[r2SCAN+rVV10] wurtzite Al0.67Sc0.33N (0001) film on a Pt(111) bottom contact and under an Au(111) top contact, electrodes shorted, 8 cation planes thick, ordered alloy with zigzag chains of the rarer cation, fcc Pt and fcc Au strained to fit the film, abrupt single-domain model, polarized toward the top interface, at the interface that the polarization points toward (remark: not checked against measurements): surface density of contacts between the film's Al and the electrode's Au = 7.2 per nm², smallest interatomic separation between film-side Al and electrode-side Au = 2.59 angstrom, average contact length d_avg from aluminum in the film to gold in the electrode = 2.63 angstrom, surface density of contacts between the film's Sc and the electrode's Au = 10.9 per nm², smallest interatomic separation between film-side Sc and electrode-side Au = 2.88 angstrom, average contact length d_avg from scandium in the film to gold in the electrode = 3.02 angstrom